DFT results

Within r²SCAN, the NiAgCu4(11-20) surface [P-3m1, no. 164] (7.8 Å film) is found to have a mean distance to the nearest neighbour of 2.447 Å, a distance between the film's outermost nuclei of 7.332 Å and a shortest distance between two atoms of 2.294 Å.
the Ti3FeRh2(101) surface [P4/mmm, no. 123] (8.4 Å film) was studied in r²SCAN, where its mean distance to the nearest neighbour equals 2.487 Å, its distance between the film's outermost nuclei equals 7.336 Å and its shortest distance between two atoms equals 2.329 Å.
Within r²SCAN, a (0001)-oriented surface of In2Se (indium(I) selenide) [P6_3/mmc, no. 194] (11.3 Å film) is found to have a mean distance to the nearest neighbour of 2.976 Å, a distance between the film's outermost nuclei of 9.322 Å and a shortest distance between two atoms of 2.958 Å.
Within r²SCAN, the (001) surface of La2I5 [P21/m] (14.7 Å film) is found to have a mean distance to the nearest neighbour of 3.255 Å, a distance between the film's outermost nuclei of 13.22 Å and a shortest distance between two atoms of 3.201 Å.